First-principles data

monoclinic Ba₂GeNAs in P2₁/m by HSE12 => calculated electronic band gap 0.67 eV
monoclinic ZrHf₂Co₆Si₆ in C2/m by AM05 => density of states within about 0.4 eV of the Fermi energy 0.575 states/eV per atom
IrNi2 in I4/mmm, (001) surface, 20.6 Å film by PBEsol => surface energy per unit area 2.46 J/m²
tetragonal AuRh₃La₂Sb₄ in P4̄m2 by r2SCAN => density of states within about 0.4 eV of the Fermi energy 0.460 states/eV per atom
tetragonal AuSr₈P₅ in I4̄, V_Sr⁰ (site 1 of 2), 28-atom cell, from the pure elements by PET-OMat-S+D3(BJ) (machine-learned potential) => ΔEf 3.91 eV
Sc3Ir2Cu in P4/mmm by PET-OMAD-S (machine-learned potential) => C44 75.51 GPa, Hill-averaged Poisson ratio 0.293, isotropic aggregate VP 4.629 km s⁻¹, polycrystalline transverse sound velocity 2.504 km s⁻¹, Debye characteristic temperature from elastic data 327.6 K
monoclinic ordered Sc₀.₅Ga₀.₁₂₅Al₀.₃₇₅N in Cm, P_N (site 6 of 8), 1 in 24 by PBEsol => calculated widest band gap in the vicinity of the Fermi level 2.398 eV, calculated energy of the lowest unoccupied state relative to the highest occupied state 2.398 eV
trigonal Bi₅SbTe₉ in P3m1, Sn_Bi (site 4 of 5), 1 in 15 by rVV10 => substitution energy E_sub 0.18 eV
cubic PdFe₄Nb in F4̄3m, Nb_Pd⁰, 24-atom cell, from the pure elements by SevenNet-0 (machine-learned potential) => ΔEf -0.70 eV
tetragonal NiHf₄Si in P4/mcc, (101) facet, 8.0 Å film by HSE06 => calculated electronic band gap 0.00 eV
monoclinic FeCr₂MnMo₂ in C2/m by MGGAC => density of states within about 0.4 eV of the Fermi energy 1.174 states/eV per atom
monoclinic ordered HgSe₀.₅S₀.₅ in Cm by r2SCAN => atomic volume 27.8 Å³ per atom
tetragonal Tl₄Pd₈PtNi₃ in I4/mmm by PBEsol => atomic volume 15.5 Å³ per atom
tetragonal NbTa₂Hf₂C₅ in I4/mmm, V_Ta⁰, 50-atom cell by r2SCAN => density of states within about 0.4 eV of the Fermi energy 0.227 states/eV per atom
rhombohedral yttrium oxychloride in R3̄m, S_Cl, 1 in 8 by DD-RSH-CAM (remark: doubtful: differences from other cells or methods may come from unequal k-meshes, smearings or other settings) => maximum atom-resolved spin moment 0.517 μB
tetragonal AlFeO₄ in I4₁md, V_Al⁰, 36-atom cell, from the pure elements by PBEsol (remark: not the ground state) => ΔEf 11.30 eV
Ca2RhPt3Si4 in C222, Ge substituting for Si (site 3 of 3), 1 in 12 by PET-OMat-S (machine-learned potential) => substitution energy E_sub 0.44 eV
tetragonal Al₃FeMn₂ in P4/mmm, (110) facet, 4.0 Å film by r2SCAN (remark: doubtful: it includes the strain energy of another functional's geometry) => surface energy per unit area 1.58 J/m²
orthorhombic Ga₂PtCa in Cmcm, (001) facet, 13.8 Å film by HSE06 => calculated electronic band gap 0.00 eV
Ga3P2As in Pmn21, neutral Ga vacancy (next to 1 As and 3 P), 24-atom cell by r2SCAN => avg. 1NN radial relaxation around the defect (+ outward, − inward) -0.112 angstrom, largest displacement magnitude among host-lattice atoms 0.256 angstrom
orthorhombic CdAg₂GeSe₂Te₂ in Fmm2, (110) facet, 9.2 Å film by HSE06 => calculated direct gap Eg,dir 1.602 eV
rhombohedral Ti₄C in R3̄m, (101̄1) facet, 7.7 Å film by vdW-DF-cx (remark: doubtful: it includes the strain energy of another functional's geometry) => surface energy per unit area 2.56 J/m²
monoclinic Al₂Cu₄Zr₃ in C2/m by r2SCAN => shortest interatomic contact 2.438 angstrom
rhombohedral AcFBrI in R3m, nanosheet, 2 layers by r²SCAN+D3(BJ) => cleavage energy 0.19 J/m²